HSE06 hybrid DFT predicts that a neutral Mg vacancy defect (next to 1 Ag, 4 Au, 6 Mg and 3 Rh) in AgAu2RhMg4 (R-3m) (32-atom cell, from the pure elements) (remark: doubtful: it includes the strain energy of another functional's geometry) has a defect formation energy of 1.4 eV.
mBEEF predicts that neutral antisite Cu on the Ga sublattice (5-fold site) in Ga3CuPd4Y2 (P-4m2) (40-atom cell, from the pure elements) (remark: doubtful: it includes the strain energy of another functional's geometry) has a defect formation energy of 1.4 eV.
DFT-LDA predicts that neutral antisite P on the Te sublattice (site 2 of 2) in SnY4PTe2 (P2/m) (32-atom cell, from the pure elements) (remark: doubtful: it includes the strain energy of another functional's geometry) has a defect formation energy of 0.2 eV.
r2SCAN meta-GGA predicts that a neutral As vacancy defect in Mg4As3 (I-43d) (56-atom cell, Mg-rich) has a defect formation energy of -1.8 eV.
SevenNet-0 (machine-learned potential) gives a neutral Sc vacancy defect in AgPd2Sc (P4/mmm) (32-atom cell, from the pure elements) a defect formation energy of 3.4 eV.
r2SCAN+D3(BJ)-ATM predicts that a neutral Cu vacancy defect in a sheet of CuI (36-atom cell, I-rich) has a defect formation energy of -0.7 eV.
r2SCAN+rVV10 predicts that a neutral Mn vacancy defect (site 1 of 2) in CrMn2GeS6 (R3) (30-atom cell, from the pure elements) (remark: doubtful: it includes the strain energy of another functional's geometry) has a defect formation energy of 2.8 eV.
HSE06 hybrid DFT predicts that neutral antisite P on the Ag sublattice in a sheet of CdAg2P2S6 (33-atom cell, from the pure elements) has a defect formation energy of 2.7 eV.
GGA-PBEsol predicts that a neutral Co-on-Li antisite in Na2LiCoH6 (P-3m1) (60-atom cell, from the pure elements) has a defect formation energy of 1.8 eV.
r2SCAN+rVV10 predicts that a neutral Br vacancy defect in CoTeBr (Pmmn) (24-atom cell, from the pure elements) (remark: doubtful) has a defect formation energy of 2.2 eV.
PET-OMat-S (machine-learned potential) predicts that a neutral Cu vacancy defect in Sn3CuBa2 (Fmmm) (24-atom cell, from the pure elements) has a defect formation energy of 0.4 eV.
SevenNet-0 (machine-learned potential) predicts that a neutral In vacancy defect in AlIn2ScN4 (Amm2) (32-atom cell, from the pure elements) has a defect formation energy of 6.0 eV.
MACE-MPA-0 (machine-learned potential) gives a neutral Mg vacancy defect (site 3 of 3) in AlInMg3O6 (R3m) (33-atom cell, from the pure elements) a defect formation energy of 6.4 eV.
r2SCAN+D3(BJ) gives a neutral Cs interstitial in TaCs2OCl5 (I4mm) (36-atom cell, from the pure elements) (remark: doubtful: it includes the strain energy of another functional's geometry) a defect formation energy of -1.2 eV.
HSE06 hybrid DFT gives a neutral W-on-Mo antisite (next to 1 Mo and 7 W) in TaW8Mo3 (C2/m) (36-atom cell, from the pure elements) (remark: doubtful: it includes the strain energy of another functional's geometry) a defect formation energy of 0.0 eV.
GGA-PBEsol predicts that neutral antisite Ti on the Cu sublattice in Al6CuTi (P4/mmm) (32-atom cell, from the pure elements) has a defect formation energy of -1.6 eV.
GGA-PBEsol predicts that neutral antisite Ti on the Ir sublattice in IrCrTi2 (P4/mmm) (32-atom cell, from the pure elements) has a defect formation energy of 2.4 eV.
SevenNet-l3i5 (machine-learned potential) gives a neutral Pd vacancy defect (site 5 of 7) in BiPd14Pt (Amm2) (32-atom cell, from the pure elements) a defect formation energy of 1.1 eV.
rVV10 predicts that a neutral S vacancy defect (site 3 of 3) in Hf4S3Se3Te2 (P1) (24-atom cell, from the pure elements) (remark: doubtful: it relaxed to a cell whose proportions differ from the given one's by over 8%) has a defect formation energy of 4.4 eV.
PET-OMat-S (machine-learned potential) gives a neutral Al vacancy (next to 6 Al, 4 Ni and 4 Pt) in RuPtNi2Al4 (P4mm) (32-atom cell, from the pure elements) a defect formation energy of 1.9 eV.
GGA-PBEsol gives a neutral Ta vacancy defect (site 1 of 3) in MoTa3Si2C6 (P3m1) (48-atom cell, from the pure elements) a defect formation energy of 4.4 eV.
r2SCAN meta-GGA predicts that a neutral O vacancy defect (next to 1 Ca, 1 Mn and 1 W) in double perovskite WMnCa2O6 (40-atom cell, from the pure elements) (remark: not the ground state; doubtful) has a defect formation energy of 6.0 eV.
GGA-PBEsol gives a neutral Cd vacancy defect (site 2 of 3) in Zn4Cd3O7 (R3m) (42-atom cell, from the pure elements) a defect formation energy of 4.8 eV.
r2SCAN+rVV10 gives a neutral Zn vacancy defect (next to 2 Ag and 10 Zn) in Zn5Ag (P-62m) (36-atom cell, Zn-rich) (remark: doubtful) a defect formation energy of 0.4 eV.
rMS-RPBEl gives a neutral Se vacancy defect (site 5 of 5) in Mo3W2S5Se5 (Cm) (30-atom cell, from the pure elements) (remark: doubtful: it includes the strain energy of another functional's geometry) a defect formation energy of 2.3 eV.
GGA-PBEsol gives neutral antisite Br on the I sublattice in HgCu2Br3I (P1) (35-atom cell, from the pure elements) a defect formation energy of -0.1 eV.
PET-OMat-S (machine-learned potential) gives a neutral Co vacancy defect (next to 2 Al, 6 Co and 4 Ti) in Al3Co3Ti2 (P4mm) (32-atom cell, from the pure elements) a defect formation energy of 1.4 eV.
HSE06 hybrid DFT predicts that a neutral Ga interstitial in BiGaIn6 (P4/mmm) (32-atom cell, from the pure elements) (remark: doubtful: it includes the strain energy of another functional's geometry) has a defect formation energy of 0.6 eV.
optB88-vdW gives a neutral Cr-on-Mg antisite in MgScCrS4 (Imma) (28-atom cell, from the pure elements) (remark: doubtful: it includes the strain energy of another functional's geometry) a defect formation energy of 2.4 eV.
r2SCAN meta-GGA predicts that a neutral Mg vacancy defect in Fe4MoMg (F-43m) (24-atom cell, from the pure elements) (remark: doubtful) has a defect formation energy of 2.7 eV.
HSE06 hybrid DFT gives a neutral Ag vacancy in NiAgCu5 (I4mm) (35-atom cell, from the pure elements) (remark: doubtful: it includes the strain energy of another functional's geometry) a defect formation energy of 0.2 eV.
SCAN+rVV10 predicts that a neutral O vacancy (next to 4 In) in In4SnO8 (C2/m) (26-atom cell, from the pure elements) (remark: doubtful: it includes the strain energy of another functional's geometry) has a defect formation energy of 4.0 eV.